With GAM, we obtain for SnCr₂MnO₆ [R3] a largest single-site spin moment (m_max) of 4.501 μB. With DFT (r2SCAN), we obtain for germanium on the aluminum site (10-fold site) in Al₈Mn₄La [C2/m] (1 in 16) (remark: not the ground state) an a-axis length of 10.36 Å, a b-axis length of 9.001 Å, a cell length c of 5.197 Å, an average bond length at the dopant site (10 nearest neighbors) of 2.757 Å and a volume change per atom of -0.764 %.